{"compound": "BeZrTa2N4", "space_group": "P2/m", "system": "rich: N", "method": "DFT-r2SCAN", "surface energy of the lowest termination of the easiest face at the N-rich limit [J/m²]": 1.49, "work function of the lowest termination of the easiest face at the N-rich limit [eV]": 3.92}